DFT results

KMnBr3 (Pnma) by r2SCAN+U+rVV10 → largest spin magnetic moment in an atom-centered sphere 4.51 μ_B, avg. spin splitting (VBM − 1 eV to VBM) 0.005 eV, average spin splitting within 1 eV above the conduction band minimum 0.001 eV
CaPdPtIn2 (No. 129) by r2SCAN meta-GGA → abs(CQ) for Pd 73.8 MHz, Pd NQR frequency ν_NQR (highest line) 22.1 MHz